Calculated properties

crystal  space group  theory  result
Br6KTbTl2  R3  r2SCAN+rVV10  field gradient Vzz (K) 1.10 ×10²¹ V/m²; field gradient's asymmetry (K) 0.00; quadrupole coupling size (K) 1.61 MHz; highest NQR line (K) 0.804 MHz
Li8Mn2O11Pa2  P1  r2SCAN+U  elastic constant (C11) 124 GPa; elastic constant (C12) 47.6 GPa; elastic constant (C13) 30.6 GPa; elastic constant (C22) 170 GPa; elastic constant (C23) 60.4 GPa; elastic constant (C33) 114 GPa
Rh3PtZn4  P4/mmm  r²SCAN  interband ε2 (0.5 eV) 53; interband ε2 (0.75 eV) 24; interband ε2 (1 eV) 18; interband ε2 (1.25 eV) 17; interband ε2 (1.5 eV) 15; interband ε2 (2 eV) 16
Fr2GdI6Na  Fm-3m  r2SCAN+rVV10  Curie Weiss temperature -0.85 K
C16H21NO2  P2_1  r2SCAN+rVV10  field gradient Vzz (N) -12.1 ×10²¹ V/m²; field gradient's asymmetry (N) 0.10; quadrupole coupling size (N) 5.97 MHz; highest NQR line (N) 4.62 MHz
As3LaY2  Immm  r2SCAN+rVV10  plasma frequency 1.27 eV; rms Fermi velocity 4.84 ×10⁵ m/s; resistivity times mean free path 153 ×10⁻¹⁶ Ω m²; lowest plasma frequency 1.25 eV; highest plasma frequency 1.28 eV; resistivity times mean free path along best axis 152 ×10⁻¹⁶ Ω m²
AlBiIn2Se6  C2/c  r2SCAN+rVV10  bulk over shear modulus 1.89; longitudinal sound speed 2.24 km/s; transverse sound speed 1.24 km/s; mean sound speed 1.39 km/s; Debye temperature 134 K; minimum lattice thermal conductivity 0.28 W/(m K)
Cl6Cs4Sr  R-3c  HSE  calculated band gap 6.39 eV